Computed values

orthorhombic La2O2(O2) [Immm]
functional: r2SCAN meta-GGA
vibrational contribution to the free energy at 50 K: 52 meV atom⁻¹
vibrational contribution to the free energy at 100 K: 50 meV atom⁻¹
vibrational contribution to the free energy at 200 K: 37 meV atom⁻¹
vibrational contribution to the free energy at 298 K: 16 meV atom⁻¹
vibrational contribution to the free energy at 600 K: -88 meV atom⁻¹
vibrational contribution to the free energy at 1000 K: -283 meV atom⁻¹

orthorhombic LaO [Fddd]
functional: r²SCAN+rVV10
vibrational contribution to the free energy at 50 K: 41 meV atom⁻¹
vibrational contribution to the free energy at 100 K: 37 meV atom⁻¹
vibrational contribution to the free energy at 200 K: 21 meV atom⁻¹
vibrational contribution to the free energy at 298 K: -5 meV atom⁻¹
vibrational contribution to the free energy at 600 K: -126 meV atom⁻¹
vibrational contribution to the free energy at 1000 K: -345 meV atom⁻¹

cubic Zn4Te3Se [P-43m]
functional: r²SCAN+rVV10
vibrational contribution to the free energy at 50 K: 24 meV atom⁻¹
vibrational contribution to the free energy at 100 K: 18 meV atom⁻¹
vibrational contribution to the free energy at 200 K: -6 meV atom⁻¹
vibrational contribution to the free energy at 298 K: -42 meV atom⁻¹
vibrational contribution to the free energy at 600 K: -196 meV atom⁻¹
vibrational contribution to the free energy at 1000 K: -459 meV atom⁻¹

BaP3 [P21/c]
functional: r²SCAN+rVV10
vibrational contribution to the free energy at 50 K: 40 meV atom⁻¹
vibrational contribution to the free energy at 100 K: 36 meV atom⁻¹
vibrational contribution to the free energy at 200 K: 19 meV atom⁻¹
vibrational contribution to the free energy at 298 K: -9 meV atom⁻¹
vibrational contribution to the free energy at 600 K: -134 meV atom⁻¹
vibrational contribution to the free energy at 1000 K: -359 meV atom⁻¹

TlCoUS3 [Cmcm]
functional: r2SCAN meta-GGA
vibrational contribution to the free energy at 50 K: 28 meV atom⁻¹
vibrational contribution to the free energy at 100 K: 22 meV atom⁻¹
vibrational contribution to the free energy at 200 K: -2 meV atom⁻¹
vibrational contribution to the free energy at 298 K: -37 meV atom⁻¹
vibrational contribution to the free energy at 600 K: -187 meV atom⁻¹
vibrational contribution to the free energy at 1000 K: -445 meV atom⁻¹

rhombohedral Sr3InRhO6 [R-3c]
functional: r2SCAN meta-GGA
vibrational contribution to the free energy at 50 K: 54 meV atom⁻¹
vibrational contribution to the free energy at 100 K: 52 meV atom⁻¹
vibrational contribution to the free energy at 200 K: 41 meV atom⁻¹
vibrational contribution to the free energy at 298 K: 22 meV atom⁻¹
vibrational contribution to the free energy at 600 K: -77 meV atom⁻¹
vibrational contribution to the free energy at 1000 K: -264 meV atom⁻¹

orthorhombic ZnAs [Pbca]
functional: r2SCAN meta-GGA
vibrational contribution to the free energy at 50 K: 27 meV atom⁻¹
vibrational contribution to the free energy at 100 K: 23 meV atom⁻¹
vibrational contribution to the free energy at 200 K: 1 meV atom⁻¹
vibrational contribution to the free energy at 298 K: -31 meV atom⁻¹
vibrational contribution to the free energy at 600 K: -174 meV atom⁻¹
vibrational contribution to the free energy at 1000 K: -423 meV atom⁻¹

Sr5V3O12Cl [P63/m]
functional: r2SCAN meta-GGA
vibrational contribution to the free energy at 50 K: 62 meV atom⁻¹
vibrational contribution to the free energy at 100 K: 59 meV atom⁻¹
vibrational contribution to the free energy at 200 K: 46 meV atom⁻¹
vibrational contribution to the free energy at 298 K: 25 meV atom⁻¹
vibrational contribution to the free energy at 600 K: -77 meV atom⁻¹
vibrational contribution to the free energy at 1000 K: -267 meV atom⁻¹

orthorhombic GaAl3N4 [Pmn21]
functional: r2SCAN meta-GGA
vibrational contribution to the free energy at 50 K: 94 meV atom⁻¹
vibrational contribution to the free energy at 100 K: 93 meV atom⁻¹
vibrational contribution to the free energy at 200 K: 89 meV atom⁻¹
vibrational contribution to the free energy at 298 K: 80 meV atom⁻¹
vibrational contribution to the free energy at 600 K: 23 meV atom⁻¹
vibrational contribution to the free energy at 1000 K: -106 meV atom⁻¹

orthorhombic KSi2N3 [Cmc21]
functional: r2SCAN meta-GGA
vibrational contribution to the free energy at 50 K: 97 meV atom⁻¹
vibrational contribution to the free energy at 100 K: 97 meV atom⁻¹
vibrational contribution to the free energy at 200 K: 92 meV atom⁻¹
vibrational contribution to the free energy at 298 K: 83 meV atom⁻¹
vibrational contribution to the free energy at 600 K: 23 meV atom⁻¹
vibrational contribution to the free energy at 1000 K: -106 meV atom⁻¹

zinc-blende MgSe [F-43m]
functional: r²SCAN+rVV10
vibrational contribution to the free energy at 50 K: 35 meV atom⁻¹
vibrational contribution to the free energy at 100 K: 31 meV atom⁻¹
vibrational contribution to the free energy at 200 K: 13 meV atom⁻¹
vibrational contribution to the free energy at 298 K: -15 meV atom⁻¹
vibrational contribution to the free energy at 600 K: -145 meV atom⁻¹
vibrational contribution to the free energy at 1000 K: -375 meV atom⁻¹

monoclinic NaSrBO3 [P21/c]
functional: r2SCAN meta-GGA
vibrational contribution to the free energy at 50 K: 81 meV atom⁻¹
vibrational contribution to the free energy at 100 K: 79 meV atom⁻¹
vibrational contribution to the free energy at 200 K: 69 meV atom⁻¹
vibrational contribution to the free energy at 298 K: 51 meV atom⁻¹
vibrational contribution to the free energy at 600 K: -36 meV atom⁻¹
vibrational contribution to the free energy at 1000 K: -205 meV atom⁻¹